Computed values

Q: What does r²SCAN ΔSCF on r²SCAN+rVV10 geometries give for a surface Ta atom (bonded to 5 N, and to N of the adsorbate; 0.5 Å below the adsorbate-free surface's top heavy atom; one of 2 alike) beside intact adsorbed Ta(NMe2)5 on clean, distorted cubic TaN(100) surface (coverage 0.65 × 10¹⁴ cm⁻²) (remark: its lab check passed, but had no case like this; the thin slab distorts; the surface is metastable, as it has a lower form; partly dissociated, with a bond stretched by over 18%; the slab is probably too thin, so it may be 0.4 eV off; its calibration, in a metal, may not carry over)?
A: The Ta 4f7/2 core-level binding energy (CLBE, Fermi-level reference, aligned to one measured peak) is 23.86 eV.

Task: estimate the PBEsol ΔSCF on r²SCAN+rVV10 geometries result for a surface Ta atom (bonded to 10 Ta, and to 2 O of the adsorbate; 0.1 Å above the adsorbate-free surface's top heavy atom) beside reacted O2 (split into 2 × O (on Ta)) on bare Ta(110) (coverage 0.81 per nm²) (remark: other products may be lower).
Answer: Ta 4f7/2 core-level binding energy (CLBE, Fermi-level reference, aligned to one measured peak) 22.62 eV and Ta 4f7/2 CLS relative to the substrate component 1.05 eV

Q: What does r²SCAN ΔSCF on r²SCAN+rVV10 geometries give for a Ta atom (bonded to 5 Cl, and to O of the surface) of intact adsorbed TaCl5 on β-Si3N4(0001) termination carrying 6.0 OH + 6.0 NH per nm² (coverage 0.67 × 10¹⁴ cm⁻²) (remark: its lab check passed, but had no case like this; the surface is metastable, as it has a lower form; its calibration, in a metal, may not carry over; a bond of the surface opens; less sure, as electrons probably drifted into a level that the hole pulls down; less sure for a transition metal in a compound)?
A: The Ta 4f7/2 core-level binding energy (CLBE, from the surface's pre-adsorption vacuum level, aligned to one measured peak) is 32.29 eV.

Q: What does r²SCAN ΔSCF on r²SCAN+rVV10 geometries give for a Ta atom (in C10H31N5Ta; bonded to 5 N, and to O of the surface) of reacted Ta(NMe2)5 (turned into C10H31N5Ta (with H from the slab, on O)) on hydroxylated anatase TiO2(001) surface (4.7 terminal OH/nm²) (coverage 0.78 × 10¹⁴ cm⁻²) (remark: its lab check passed, but had no case like this; the real surface's full reconstruction is left out; its calibration, in a metal, may not carry over; other products may be lower; less sure for a transition metal in a compound)?
A: The Ta 4f7/2 core-level binding energy (CLBE, from the surface's pre-adsorption vacuum level, aligned to one measured peak) is 29.84 eV.

Q: What does RPBE ΔSCF on r²SCAN+rVV10 geometries give for a Ta atom (in F4Ta; bonded to 4 F, and to Si of the surface) of reacted TaF5 (split into F4Ta (on Si) and F (on Si)) on bare (010) surface of NiSi (space group Pnma, b < a and b < c) (coverage 0.89 × 10¹⁴ cm⁻²) (remark: its lab check passed, but had no case like this; the thin slab distorts; the surface is metastable, as it has a lower form; its calibration, in a metal, may not carry over; other products may be lower; less sure for a transition metal in a compound)?
A: The Ta 4f7/2 core-level binding energy (CLBE, Fermi-level reference, aligned to one measured peak) is 25.15 eV.

Q: What does HSE06 ΔSCF on r²SCAN+rVV10 geometries give for a Ta atom (bonded to 5 I, and to O of the surface) of intact adsorbed TaI5 on α-cristobalite SiO2(101) surface with 4.9 single silanol groups per nm² (coverage 0.61 × 10¹⁴ cm⁻²) (remark: its lab check passed, but had no case like this; its calibration, in a metal, may not carry over; less sure for a transition metal in a compound)?
A: The Ta 4f7/2 core-level binding energy (CLBE, from the surface's pre-adsorption vacuum level, aligned to one measured peak) is 32.04 eV.